Simulation summary

- tetragonal B$_4$BaRu$_4$ (P4$_2$/n, #86), (100) facet: DFT (PBE) vacuum work function 4.31 eV
- orthorhombic AgCaLaSi$_2$ (Cmcm, #63), (010) facet: r2SCAN meta-GGA vacuum work function 2.04 eV
- trigonal IrPtSi$_3$ (P$\bar{3}$m1, #164), (0001) facet: r2SCAN meta-GGA vacuum work function 4.20 eV
- tetragonal Al$_2$Ge$_2$Ra (P4/nmm, #129), (201) facet: r2SCAN meta-GGA vacuum work function 3.02 eV
- orthorhombic Mo$_2$NbRe (Immm, #71), (112) facet: r2SCAN+rVV10 vacuum work function 4.66 eV
- tetragonal InLu (P4/mmm, #123), (101) facet: DFT (PBE) vacuum work function 3.89 eV
- C15 CaAl2 (Fd-3m), (100) surface: DFT (PBE) vacuum work function 3.31 eV
- Ir3In2Ga2 (P4/mmm), (103) surface: r2SCAN meta-GGA vacuum work function 4.60 eV
- Ir2P (Fm-3m), (100) surface: DFT (PBE) vacuum work function 5.10 eV
- orthorhombic barium disilicide (Cmmm, #65), (130) facet: DFT (PBE) vacuum work function 3.00 eV
- tetragonal GeNbS (P4/nmm, #129), (101) facet: r2SCAN+rVV10 vacuum work function 4.97 eV
- hexagonal LaPPd (P6$_3$/mmc, #194), (10$\bar{1}$2) facet: r2SCAN meta-GGA vacuum work function 3.01 eV
- CsCl-type AgLa, (111) facet: r2SCAN meta-GGA vacuum work function 2.78 eV
- tetragonal BaIn$_5$Lu$_4$ (P4/mmm, #123), (001) facet: DFT (PBE) vacuum work function 2.05 eV
- Zr2ReCu (Fm-3m), (331) surface: r2SCAN+rVV10 vacuum work function 3.85 eV
- hexagonal AuGeTh (P6$_3$/mmc, #194), (10$\bar{1}$2) facet: r2SCAN+rVV10 vacuum work function 3.65 eV
- SrAl2Si2 (P-3m1), (10-11) surface: r2SCAN meta-GGA vacuum work function 3.46 eV
- Ho2RhSi3 (P63/mmc), (10-12) surface: r2SCAN meta-GGA vacuum work function 3.36 eV
- anti-NiAs-type niobium nitride, (10$\bar{1}$0) facet: DFT (PBE) vacuum work function 3.59 eV [experiment: NbN (phase not stated): work function 3.92 eV]
- monoclinic AsBa$_2$Pt$_2$Si (P2$_1$, #4), (102) facet: r2SCAN meta-GGA vacuum work function 3.02 eV
- orthorhombic GeIrPt (Pnma, #62), (201) facet: r2SCAN meta-GGA vacuum work function 5.09 eV
- hexagonal AuCeSb (P6$_3$/mmc, #194), (10$\bar{1}$2) facet: r2SCAN+rVV10 vacuum work function 3.60 eV
- ThSi2 (I41/amd), (112) surface: DFT (PBE) vacuum work function 3.82 eV
- hexagonal GaPt (P6$_3$/mmc, #194), (10$\bar{1}$0) facet: r2SCAN meta-GGA vacuum work function 4.48 eV
- HfPdPb (P4/nmm), (001) surface: r2SCAN+rVV10 vacuum work function 4.68 eV
- LuIr3 (Pm-3m), (111) surface: DFT (PBE) vacuum work function 4.14 eV
- rammelsbergite (nickel diarsenide) (Pnnm, #58), (101) facet, no spin: DFT (PBE) vacuum work function 4.88 eV
- Ni2HfGa (Fm-3m), (110) surface, no spin: r2SCAN meta-GGA vacuum work function 4.11 eV
- orthorhombic AcGe$_2$Ni (Cmcm, #63), (001) facet, no spin: r2SCAN meta-GGA vacuum work function 3.57 eV
- orthorhombic CsIr$_2$Si$_2$ (Fddd, #70), (111) facet: r2SCAN meta-GGA vacuum work function 2.37 eV
- cubic InNi$_4$Y (F$\bar{4}$3m, #216), (100) facet, no spin: r2SCAN meta-GGA vacuum work function 3.17 eV
- hexagonal thorium monotelluride (P$\bar{6}$m2, #187), (11$\bar{2}$0) facet: r2SCAN+rVV10 vacuum work function 3.41 eV